(101) face of alpha-cristobalite SiO2 with 2.4 O-bound trimethylsilyl groups and 2.4 OH groups per square nanometre, surface Si atom (bonded to O and 2 C, and to O of the adsorbate; 1.2 Å below the adsorbate-free surface's top heavy atom) beside reacted tBuCOOH (turned into C6H13O2 (with CH3 from the slab, on Si)), areal coverage of 0.61 per square nanometer by HSE06 ΔSCF on r²SCAN+rVV10 geometries (remark: its lab check passed, but had no case like this; one of several forms of this termination; other products may be lower) => Si 2p3/2 core-electron binding energy (CEBE) from the adsorbate-free substrate's vacuum level on a scale anchored to one measured line 106.55 eV, Si 2p3/2 relative binding energy (substrate line set to zero) -1.32 eV
Si(100)-(2×1), with one H on each dimer atom, surface Si atom (bonded to H and 2 Si, and to Co of the adsorbate; 0.3 Å above the adsorbate-free surface's top heavy atom) beside the adsorbed product of the step Si-H* + CoCp2 → Si-Co(C5H5)* + CpH, coverage 0.85 per nm² by PBEsol ΔSCF on r²SCAN+rVV10 geometries (remark: its lab check passed, but had no case like this; the product may have lower forms) => Si 2p3/2 core-electron binding energy (CEBE) from the adsorbate-free substrate's vacuum level on a scale anchored to one measured line 104.19 eV, Si 2p3/2 relative binding energy (substrate line set to zero) 0.20 eV
pristine β-Si3N4(0001), Si atom (bonded to 4 Cl, and to N of the surface) of intact adsorbed SiCl4, areal coverage of 0.67 per square nanometer by HSE06 ΔSCF on r²SCAN+rVV10 geometries (remark: its lab check passed, but had no case like this; the surface is metastable, as it has a lower form; at best metastable, as a reacted form is lower; less sure, as electrons probably drifted into a level that the hole pulls down) => Si 2p3/2 core-electron binding energy (CEBE) from the adsorbate-free substrate's vacuum level on a scale anchored to one measured line 110.15 eV, Si 2p3/2 relative binding energy (substrate line set to zero) 3.34 eV
clean NiSi(010) slab (Miller indices referred to the Pnma cell with b shortest), surface Si atom (bonded to 4 Ni and Si, and to O of the adsorbate; 0.1 Å above the adsorbate-free surface's top heavy atom) beside reacted N2O (split into N2 (on Ni) and O (on Si)), areal coverage of 0.89 per square nanometer by RPBE ΔSCF on r²SCAN+rVV10 geometries (remark: its lab check passed, but had no case like this; the thin slab distorts; the surface is metastable, as it has a lower form; other products may be lower) => Si 2p3/2 core-level binding energy relative to EF (calibrated against one experimental peak) 99.94 eV, Si 2p3/2 relative binding energy (substrate line set to zero) 0.27 eV